DFT results

[PBE0-D3(BJ)//ωB97X-D3(BJ)] gaseous Rh(allyl)(CO), name: (allyl)(carbonyl)rhodium (remark: not checked against measurements): first vertical ionization energy = 7.55 eV, adiabatic ionization energy (AIE) = 7.38 eV, vertical EA = 0.65 eV, EA_ad = 0.89 eV, vertical electron detachment energy of the anion = 1.10 eV
[r2SCAN+rVV10] single Mn atom on suspended h-BN monolayer with a tetravacancy centred on one N whose 6 edge atoms are each terminated by one H (remark: this method missed its lab check): E_bind at the most favourable binding site, free-atom reference, positive when bound = 0.23 eV, energy of the transition state for crossing the sheet, with the free atom as zero = 0.87 eV, relative energy of the deepest site (zero: Mn atom in its bulk) = 3.22 eV, energy relative to bulk Mn at the transition state for passing through = 4.33 eV, lowest-energy-site energy with respect to an adatom on the pristine monolayer = -0.07 eV, E_TS for penetration vs. adatom on the pristine sheet = 1.04 eV
[harmonic transition-state theory on optB88-vdW//rev-vdW-DF2] bimolecular surface step from Al(N(CH3)2)2* + TiBr4* to Al(N(CH3)2)2Br* + TiBr3* on Al3Ti(110) terminated by Al atoms (remark: the same calculation in rev-vdW-DF2 missed its lab check on barriers; the program warned about an electronic state): log10 of the forward rate constant in s⁻¹ at 200 °C, per site at unit coverages = 8.3, log10 of the forward rate constant in s⁻¹ at 300 °C, per site at unit coverages = 9.0, log10 of the forward rate constant in s⁻¹ at 400 °C, per site at unit coverages = 9.5, log₁₀(k_−1/s⁻¹), reverse step, per site with θ = 1 for each reacting adsorbate, T = 300 °C = 8.2
[r2SCAN+rVV10 on rescaled rev-vdW-DF2 geometries] Al in place of one Rh atom 4.3 Å below the Al/Rh-terminated RhAl(110) surface (remark: the same calculation in rev-vdW-DF2 missed its lab check on pure metals; run without spin, though it may be magnetic): substitution energy of Al for Rh relative to bulk Al and bulk Rh = 2.76 eV
[transition-state theory on HSE06-D3(BJ)//r2SCAN+rVV10 (no better than guessing on published processes)] amorphous Si3N4 with 4.3 NH2 and 4.3 NH per 100 Å² versus amorphous SiO2 with 4.1 OH per 100 Å², initial uptake of tricarbonyl(1,3-cyclohexadiene)ruthenium with no inhibitor, partial pressure of the precursor: 10 Pa (remark: r2SCAN+rVV10 missed its lab check on sticking probabilities; first steps on ideal surfaces, not a film's selectivity; one patch of a glass that a learned potential made; the limits are for a further step that takes 1 s or no time; the slab has a lower form; this approach missed its lab check on selectivity; uptake on SiO2 may be too low): lower limit of lg(r_Si3N4/r_SiO2) at 150 °C = -11.2, lower limit of lg(r_Si3N4/r_SiO2) at 250 °C = -8.8, lower limit of lg(r_Si3N4/r_SiO2) at 350 °C = -7.3, upper limit of the base-10 logarithm of the uptake rate on Si3N4 relative to SiO2 at 150 °C = -1.8, upper limit of the base-10 logarithm of the uptake rate on Si3N4 relative to SiO2 at 250 °C = -0.5, upper limit of the base-10 logarithm of the uptake rate on Si3N4 relative to SiO2 at 350 °C = -0.5
[optB88-vdW//rev-vdW-DF2] loss of one Cl atom from adsorbed SiCl2F to the surface, forming SiClF* and Cl*, on Si-terminated WSi2(112) in the tetragonal phase (remark: the same calculation in rev-vdW-DF2 missed its lab check; the saddle has no imaginary mode on a rigid slab; the surface itself rearranges): transition-state energy relative to the adsorbed reactant = 0.24 eV
[transition-state theory on r2SCAN+rVV10] non-crystalline SiO2 with an areal fluorine density of 4.1 atoms nm⁻², reaction Mo(CO)6 → Mo(CO)5* + CO, in-plane cell area 1.45 nm², pressure of the gas 10 Pa (remark: this method missed its lab check on sticking probabilities; one patch of a glass that a learned potential made; the saddle may be that of another motion; the slab has a lower form): activation energy of the reaction from the adsorbed state, from the local Arrhenius slope at 250 °C = 1.59 eV, log10 of the prefactor of the reaction from the adsorbed state in s⁻¹ at 250 °C = 14.4, log10(k/s⁻¹) from the adsorbed state at 250 °C = -1.0, log k_b (base 10, backward reaction, s⁻¹) at 250 °C = 10.9, log10 of the probability of reaction per gas-surface collision at 250 °C = -12.9
[LAK on r2SCAN geometries] hexagonal GaN (P63mc) in which Ge substitutes for 2.08% of the Ga (dopant concentration 9.2×10²⁰ cm⁻³), neutral dopants arranged periodically, fixed undoped r2SCAN cell, without spin-orbit interaction (remark: the same calculation in HSE06 missed its lab check): ε_F − ε_v = 3.781 eV, blue shift of the absorption edge = 1.237 eV, electron optical mass = 0.421 m_e, unscreened free-carrier plasma energy = 1.73 eV
[PBEsol] polar orthorhombic (Pca21) Hf0.5Zr0.5O2 with Y on 12.5% of the cation sites and Ta on 12.5% of the cation sites, stress-free, one quasi-random Hf12Zr12Y4Ta4O64 cell, single domain, axis 1 the long one and 3 along the polarization as counted from fluorite (remark: not checked against measurements): d33 = -2.6 pm/V, d31 = -3.5 pm/V, d32 = -2.1 pm/V, d15 = -3.3 pm/V, d24 = 9.2 pm/V, piezoelectric strain coefficient d33,f of a laterally clamped film, along c = -4.37 pm/V
[ωB97M-V//r2SCAN+rVV10] sixfold-coordinated site on GaF3(01-12), reaction Ga(hfac)* + F* + Hhfac(g) → Ga(hfac)2* + HF(g) at a top Ga atom (originally bonded to 6 F), cell area 2.01 nm² (remark: not checked against measurements; a state may be metastable): reaction energy of ligand uptake = 0.05 eV
[r2SCAN-D4//ωB97X-D3(BJ)] gaseous SiH(SiH3)2, name: hydridobis(silyl)silicon: adiabatic ionization energy (AIE) = 7.57 eV
[rev-vdW-DF2] cyclo[C(CH)CHCHCHCH] adsorbed on Ni-terminated δ-Ni2Si(100) (axes b < a < c) (remark: this method missed its lab check): formation energy (reference species: CH4(g), H2(g)) = 6.05 eV
[HSE06 on r2SCAN geometries] an extra Tl atom in amorphous InGaZnO4, charge +1, mean over cells (remark: not checked against measurements; a learned potential made the glass; charge or spin leaves the guest in some cells; an electronic state is unsure; a lower path may be missing): diffusion barrier for 10 Å of travel starting at the global-minimum site = 2.54 eV
[PBEsol] AlTaNi2 [Fm-3m, no. 225], r2SCAN-optimized geometry (remark: the lattice has imaginary phonons at 295 K in one or more functionals): ballistic-limit conductance per cross-sectional area, current crossing the (001) plane = 0.587 ×10¹⁵ S/m², ballistic-limit conductance per cross-sectional area, current crossing the (110) plane = 0.622 ×10¹⁵ S/m², ballistic-limit conductance per cross-sectional area, current crossing the (111) plane = 0.652 ×10¹⁵ S/m²
[RPBE//rev-vdW-DF2] the reaction cyclo[CH(SiCl2)CHCHCHCH]* → cyclo[CH(SiCl)CHCHCHCH]* + Cl* on Si-terminated C54-TiSi2(111) (remark: not checked against measurements): ΔE_r (each adsorbed species calculated separately) = 0.00 eV
[r2SCAN+rVV10] clean GaN(10-10) surface, etch step CHF3(g) → CF2 (near the surface, with no covalent bond to it) + F (on 1 Ga) + H (on 1 N) (CHF3 breaking its C-F bond), in-plane cell area of 0.99 nm² (remark: charges from the smooth valence density): net atomic charge of the reacting Ga in the TS from Bader analysis = 1.69 e, net atomic charge of the reacting N in the TS from Bader analysis = -1.54 e, net atomic charge of the reacting C in the TS from Bader analysis = 1.40 e, net atomic charge of the reacting F in the TS from Bader analysis = -0.66 e
[r2SCAN+rVV10] SF6 adsorbed on chlorinated m-HfO2(-111) (2.3 nm⁻² terminal Cl, 6.9 nm⁻² bridging Cl), adsorbed without dissociation, 0.76/nm²: shortest non-bonded adsorbate F to surface Cl distance = 3.16 Å, largest Δr(S–F) upon adsorption = 0.007 Å
[r2SCAN-D4//PBE0-D3(BJ)] gas-phase reaction SiMe3(NMe2) + HF → SiMe2F(NMe2) + CH4 (remark: not checked against measurements; the barrier from the reactants' complex may be much higher): H_TS − ΣH(separated reactants) at 298 K, one step = 105.8 kJ mol⁻¹
[DD-PBE0] amorphous indium gallium zinc oxide with In:Ga:Zn = 4:2:3 (remark: a learned potential made the glass): electronic dielectric constant ε_∞ = 3.75
[HSE06//r2SCAN+rVV10] Y2O3(111) (bixbyite phase, hydroxylated, 3.1 μ-OH/nm²) + 0.5 adsorbed HF/nm², cell area 1.94 nm²: change in the vacuum level from the unmodified surface, with potentials aligned deep in the slab = 0.07 eV
[transition-state theory on optB88-vdW//r2SCAN+rVV10] clean Ru(0001), reaction [C2H2N3]H* + HfCp(NMe2)3 → [C2H2N3]Hf(C5H5)(NMe2)2* + HNMe2 (HfCp(NMe2)3 = (cyclopentadienyl)tris(dimethylamido)hafnium) at a full inhibitor layer of 1,2,4-triazole (bound by triazole → C2H3N3*; 3.8 per nm²), in-plane cell area 1.57 nm², pressure of the gas 10 Pa (remark: not checked against measurements; with estimated vibrations): base-10 logarithm of the per-site net rate in s⁻¹ at 150 °C, assuming no competing reactions = -13.2, base-10 logarithm of the per-site net rate in s⁻¹ at 250 °C, assuming no competing reactions = -12.0, base-10 logarithm of the per-site net rate in s⁻¹ at 350 °C, assuming no competing reactions = -11.2
[r2SCAN] 2H-aluminium nitride, substitutional Ga impurity at the Al site (GaAl), charge 0, atom: N with 3 Al at 1.88 to 1.89 Å and 1 Ga at 1.94 Å, 1.9 Å from the defect: ground-state Bader charge of N = -2.21 e, Δq_Bader(N) relative to the pristine bulk = 0.20 e
[scalar-relativistic r2SCAN] two-atom system of uncharged Cs and Re in free space, lowest-energy electronic solution found, head-on encounter, energy as E_CM (remark: not checked against measurements): closest-approach distance at 300 eV = 1.018 Å, closest-approach distance at 1000 eV = 0.761 Å, closest-approach distance at 3000 eV = 0.561 Å
[harmonic transition-state theory on optB88-vdW//rev-vdW-DF2] the reaction Ir(cod)(Cp)* → Ir(cod)* + (Cp)* on Ir(111), cod: 1,5-cyclooctadiene (remark: the same calculation in rev-vdW-DF2 missed its lab check on barriers; the saddle is mainly another motion than the bond's breaking): log10 of the forward rate coefficient in s⁻¹ at 200 °C = 3.0, log10 of the forward rate coefficient in s⁻¹ at 300 °C = 4.9, log10 of the forward rate coefficient in s⁻¹ at 400 °C = 6.2, log₁₀(k_−1/s⁻¹), reverse step, per site with θ = 1 for each reacting adsorbate, T = 300 °C = -18.8, log10 of the reactive sticking coefficient at 300 °C = -1.7